Calculated properties

Q: What does a mean-field microkinetic model on rev-vdW-DF2 (worse than guessing on published processes) give for thermal ALD of Ru on Ru(0001) from Ru(acac)2(CO)2, then NH3, then H2 (doses: 10 Pa for 2 s then 100 Pa for 10 s then 100 Pa for 10 s, with 5 s purges, acac: acetylacetonate) (remark: this model missed its lab check; the model has no sink for the precursor's carbon, so any that stays limits growth; self-limited growth)?
A: The net Ru growth per cycle (400 °C) is 2.0 atoms/nm².